Calculated properties

GaAs (F-43m), interstitial Na atom at a coherent twin interface on the (111) plane, rotational twin, charge state +1 / HSE06 on r2SCAN geometries (VASP) (remark: not checked against measurements; uncertain by about 0.005 eV from the potential step across the fault) / minimum segregation energy over sites in the planar fault, for the side of the polar fault on which the defect has the lower energy, negative if bound to the fault: -0.438 eV